Simulation summary

Crystal, Case, Functional, Remark, Result
bare Cu(111), "pentakis(dimethylamido)tantalum adsorbed on a full inhibitor layer of aniline (bound by aniline → C6H6N* + ½ H2; 5.4 per nm²), 1.48 nm² cell", transition-state theory on optB88-vdW//r2SCAN+rVV10, not checked against measurements; with estimated vibrations, log10 of the rate constant of molecular desorption in s⁻¹ (150 °C) 10.7; log10 of the rate constant of molecular desorption in s⁻¹ (250 °C) 12.4
(2×1)-reconstructed Si₀.₅Ge₀.₅(100) with each dimer atom capped by one H, "GeCl4 adsorbed, simulation cell cross-section 1.22 nm²", transition-state theory on ωB97M-V//r2SCAN+rVV10, not checked against measurements; one random arrangement of the alloy, log10 of the rate constant of molecular desorption in s⁻¹ (150 °C) 11.5; log10 of the rate constant of molecular desorption in s⁻¹ (250 °C) 12.4; log10 of the rate constant of molecular desorption in s⁻¹ (350 °C) 12.9
bare TiN(100), "Mo(CO)6 adsorbed on a full inhibitor layer of butanethiol (bound by BuSH → C4H9S* + ½ H2; 5.6 per nm²), less one molecule per cell,, 1.78 nm² cell", transition-state theory on r2SCAN+rVV10, not checked against measurements; the reference layer relaxed to a lower form; with estimated vibrations, log10 of the rate constant of molecular desorption in s⁻¹ (150 °C) 12.9
clean tungsten (110) surface, "Mo(CO)6 adsorbed on a full inhibitor layer of aniline (bound by aniline → C6H6N* + ½ H2; 2.7 per nm²), less one molecule per cell,, simulation cell cross-section 1.48 nm²", transition-state theory on r2SCAN+rVV10, not checked against measurements; with estimated vibrations, log10 of the rate constant of molecular desorption in s⁻¹ (150 °C) 12.0
clean molybdenum (110) surface, "H2 adsorbed on a full inhibitor layer of pivalic acid (bound by tBuCOOH → C5H9O* + O* + ½ H2; 2.6 per nm²), simulation cell cross-section 1.54 nm²", transition-state theory on r2SCAN+rVV10, this method missed its lab check on layers' densities and losses, log10 of the rate constant of molecular desorption in s⁻¹ (450 °C) 13.1
silicon (100)-(2×1) surface in which every dimer carries one NH₂ group and one hydrogen atom (NH₂ always on the same side of the row), "tricarbonyl(trimethylenemethane)ruthenium adsorbed on a full inhibitor layer of butanethiol (bound by BuSH + NH2* → C4H9S* + NH3; 3.4 per nm²), less one molecule per cell,, simulation cell cross-section 1.18 nm²", transition-state theory on rev-vdW-DF2//r2SCAN+rVV10, not checked against measurements; with estimated vibrations, log10 of the rate constant of molecular desorption in s⁻¹ (150 °C) 12.4
bare NiAl(110), "HfCl4 adsorbed on a full inhibitor layer of butanethiol (bound by BuSH → C4H9S* + ½ H2; 6.5 per nm²), less one molecule per cell,, 0.92 nm² cell", transition-state theory on optB88-vdW//r2SCAN+rVV10, not checked against measurements; the reference layer relaxed to a lower form; with estimated vibrations, log10 of the rate constant of molecular desorption in s⁻¹ (150 °C) 11.3; log10 of the rate constant of molecular desorption in s⁻¹ (250 °C) 12.3; log10 of the rate constant of molecular desorption in s⁻¹ (350 °C) 13.0
"wurtzite CoO(0001) with 5.7 bridging OH per nm² (a model of cobalt's native oxide), carrying the product of MoO2Cl2 → MoO2Cl* + Cl*", "H2 adsorbed, 1.40 nm² cell", transition-state theory on optB88-vdW//r2SCAN+rVV10, not checked against measurements; this method nearly closes the oxide's gap, log10 of the rate constant of molecular desorption in s⁻¹ (150 °C) 12.9; log10 of the rate constant of molecular desorption in s⁻¹ (250 °C) 12.9; log10 of the rate constant of molecular desorption in s⁻¹ (350 °C) 12.9; log10 of the rate constant of molecular desorption in s⁻¹ (450 °C) 12.8
(0001) face of ruthenium with atomic oxygen adsorbed in one of every four hcp hollows (2×2 periodicity), "HfCl4 adsorbed on a full inhibitor layer of aniline (bound by aniline → C6H6N* + ½ H2; 4.0 per nm²), simulation cell cross-section 1.76 nm²", transition-state theory on r2SCAN+rVV10, not checked against measurements; with estimated vibrations, log10 of the rate constant of molecular desorption in s⁻¹ (150 °C) 12.6
hydroxylated hexagonal La₂O₃(0001) slab with a surface OH concentration of 10.0 nm⁻², "tetrakis(dimethylamido)hafnium adsorbed on a full inhibitor layer of butanethiol (bound by BuSH + OH* → C4H9S* + H2O; 5.8 per nm²), less one molecule per cell,, simulation cell cross-section 1.20 nm²", transition-state theory on HSE06-D3(BJ)//r2SCAN+rVV10, "not checked against measurements; the slab has a lower form; the surface has many forms, and lower ones may exist; with estimated vibrations", log10 of the rate constant of molecular desorption in s⁻¹ (150 °C) 11.6; log10 of the rate constant of molecular desorption in s⁻¹ (250 °C) 13.0
a-HfO₂ (6.7 OH/nm²) bearing O-Co(C₅H₅)* formed by O-H* + Cp2Co → O-Co(C₅H₅)* + CpH, "H2 adsorbed, simulation cell cross-section 1.19 nm²", transition-state theory on optB88-vdW//r2SCAN+rVV10, not checked against measurements; one patch of a glass that a learned potential made; the precursor's own reaction is doubtful; the reference surface relaxed to a lower form, log10 of the rate constant of molecular desorption in s⁻¹ (150 °C) 12.5; log10 of the rate constant of molecular desorption in s⁻¹ (250 °C) 12.6; log10 of the rate constant of molecular desorption in s⁻¹ (350 °C) 12.5; log10 of the rate constant of molecular desorption in s⁻¹ (450 °C) 12.5
"amorphous Si₃N₄ film surface with NH₂ and NH site densities of 4.3 and 4.3 nm⁻², respectively", "HfCl4 adsorbed on a full inhibitor layer of octylphosphonic acid (bound by OctPO3H2 + NH2* → PC8H18O3* + NH3; 4.3 per nm²), less one molecule per cell,, simulation cell cross-section 1.16 nm²", transition-state theory on HSE06-D3(BJ)//r2SCAN+rVV10, not checked against measurements; one patch of a glass that a learned potential made; the reference layer relaxed to a lower form; the slab has a lower form; with estimated vibrations, log10 of the rate constant of molecular desorption in s⁻¹ (150 °C) 12.8
amorphous SiO2 with 4.1 OH per nm², "MoO2Cl2 adsorbed on a full inhibitor layer of (dimethylamino)dimethyl(octyl)silane (bound by SiMe2(nOct)(NMe2) + H* → SiC10H23* + C2H7N; 2.8 per nm²), less one molecule per cell,, 1.45 nm² cell", transition-state theory on r2SCAN+rVV10, not checked against measurements; one patch of a glass that a learned potential made; the reference layer relaxed to a lower form; the slab has a lower form; with estimated vibrations, log10 of the rate constant of molecular desorption in s⁻¹ (250 °C) 12.3
a-WO₃ surface (4.1 OH nm⁻²) representing the native oxide of tungsten, "MoO2Cl2 adsorbed on a full inhibitor layer of butylphosphonic acid (bound by BuPO3H2 + OH* → PC4H10O3* + H2O; 1.4 per nm²), simulation cell cross-section 1.46 nm²", transition-state theory on ωB97M-V//r2SCAN+rVV10, not checked against measurements; one patch of a glass that a learned potential made; with estimated vibrations, log10 of the rate constant of molecular desorption in s⁻¹ (250 °C) 12.4
"native Mo oxide modelled as amorphous MoO₃ at an OH density of 4.1 nm⁻², after the reaction O-H* + MoF₆ → O-MoF₅* + HF", "H2 adsorbed, simulation cell cross-section 1.46 nm²", transition-state theory on rev-vdW-DF2//r2SCAN+rVV10, not checked against measurements; one patch of a glass that a learned potential made; the precursor's own reaction is doubtful, log10 of the rate constant of molecular desorption in s⁻¹ (150 °C) 12.6; log10 of the rate constant of molecular desorption in s⁻¹ (250 °C) 12.6; log10 of the rate constant of molecular desorption in s⁻¹ (350 °C) 12.6; log10 of the rate constant of molecular desorption in s⁻¹ (450 °C) 12.5
clean platinum (111) surface, "H2 adsorbed on a full inhibitor layer of pyridine (bound by pyridine → C5H4N* + ½ H2; 4.2 per nm²), simulation cell cross-section 1.67 nm²", transition-state theory on rev-vdW-DF2//r2SCAN+rVV10, r2SCAN+rVV10 missed its lab check on layers' densities and losses, log10 of the rate constant of molecular desorption in s⁻¹ (250 °C) 13.0; log10 of the rate constant of molecular desorption in s⁻¹ (350 °C) 12.9; log10 of the rate constant of molecular desorption in s⁻¹ (450 °C) 12.9
"hydroxylated wurtzite ZnO(0001), with 5.6 bridging OH per nm²", "bis(ethylcyclopentadienyl)ruthenium adsorbed on a full inhibitor layer of butanethiol (bound by BuSH + OH* → C4H9S* + H2O; 5.5 per nm²), 1.44 nm² cell", transition-state theory on optB88-vdW//r2SCAN+rVV10, not checked against measurements; the polar slab has an unscreened field; with estimated vibrations, log10 of the rate constant of molecular desorption in s⁻¹ (150 °C) 11.7; log10 of the rate constant of molecular desorption in s⁻¹ (250 °C) 13.0
amorphous Ta2O5 with 4.7 OH per nm², "MoCl5 adsorbed on a full inhibitor layer of ethanol (bound by EtOH + OH* → C2H5O* + H2O; 4.7 per nm²), less one molecule per cell,, 1.27 nm² cell", transition-state theory on rev-vdW-DF2//r2SCAN+rVV10, not checked against measurements; it binds more strongly between the inhibitors; one patch of a glass that a learned potential made; rates may be too high at low temperature; the slab has a lower form; with estimated vibrations, log10 of the rate constant of molecular desorption in s⁻¹ (250 °C) 7.8; log10 of the rate constant of molecular desorption in s⁻¹ (400 °C) 9.7; log10 of the rate constant of molecular desorption in s⁻¹ (550 °C) 10.9
amorphous Al₂O₃ surface with an OH density of 7.2 nm⁻², "H2 adsorbed on a full inhibitor layer of butyltrihydroxysilane (bound by Si(nBu)(OH)3 + OH* → SiC4H11O3* + H2O; 3.6 per nm²), simulation cell cross-section 1.11 nm²", transition-state theory on HSE06-D3(BJ)//r2SCAN+rVV10, r2SCAN+rVV10 missed its lab check on layers' densities and losses; one patch of a glass that a learned potential made; the slab has a lower form, log10 of the rate constant of molecular desorption in s⁻¹ (250 °C) 12.8; log10 of the rate constant of molecular desorption in s⁻¹ (350 °C) 12.7; log10 of the rate constant of molecular desorption in s⁻¹ (450 °C) 12.6
"disordered RuO2 layer on Ru(0001), with 3.8 OH per nm² (a model of ruthenium's native oxide), carrying the product of O-H* + MoF6 → O-MoF5* + HF", "H2 adsorbed, simulation cell cross-section 1.57 nm²", transition-state theory on r2SCAN+rVV10, not checked against measurements; one patch of a glass that a learned potential made; the precursor's own reaction is doubtful, log10 of the rate constant of molecular desorption in s⁻¹ (150 °C) 12.9
rutile SnO₂(110) terminated by 4.7 terminal and 4.7 bridging OH groups per nm², "RuO4 adsorbed, simulation cell cross-section 1.29 nm²", transition-state theory on rev-vdW-DF2//r2SCAN+rVV10, not checked against measurements; sensitive to the slab's thickness, log10 of the rate constant of molecular desorption in s⁻¹ (150 °C) 12.5
"clean c-TaN(100), distorted", "pentakis(dimethylamido)tantalum adsorbed on a full inhibitor layer of bis(dimethylamino)dimethylsilane (bound by SiMe2(NMe2)2 → SiC4H12N* + C2H6N*; 1.3 per nm²), simulation cell cross-section 1.54 nm²", transition-state theory on rev-vdW-DF2//r2SCAN+rVV10, not checked against measurements; its electronic state is in doubt; the ideal slab's distortion is peculiar to this cell; with estimated vibrations, log10 of the rate constant of molecular desorption in s⁻¹ (150 °C) 12.0
"AlN(0001), with NH2 on three in four of the top Al atoms and NH3 on the rest, carrying the product of Mo(cht)(CO)3 → Mo(cht)(CO)2* + CO", "H2 adsorbed, simulation cell cross-section 1.00 nm²", transition-state theory on rev-vdW-DF2//r2SCAN+rVV10, not checked against measurements; the polar slab has an unscreened field, log10 of the rate constant of molecular desorption in s⁻¹ (150 °C) 12.3; log10 of the rate constant of molecular desorption in s⁻¹ (250 °C) 12.4; log10 of the rate constant of molecular desorption in s⁻¹ (350 °C) 12.3; log10 of the rate constant of molecular desorption in s⁻¹ (450 °C) 12.3